DFT results

With r2SCAN, we obtain for tetragonal KTa$_9$Nb$_4$Bi$_2$ in P4/nmm a mass per unit volume of 11.08 g/cc, an energy relative to competing phases of 45 meV per atom, an atomisation energy per atom of 6.46 eV atom⁻¹ and a DOS at E$_F$ of 1.04 per eV per atom.